Simulation summary

We ran r2SCAN+rVV10 on the band of the C-Si stretch of SiH bonded to C and two Cl (mixed with the skeletal bend at C bonded to four Si; one mode per cell) at the reacting site after the step SiH2Cl2(g) → SiHCl2* + H* (at the two atoms of one dimer (bare Si and bare C)) on pristine Si(001)(2×1) (2.4 nm² surface cell) (remark: the product may have lower forms) and found that its harmonic frequency ω is 820 1/cm and its harmonic wavenumber after deuteration (H → D) is 808 1/cm.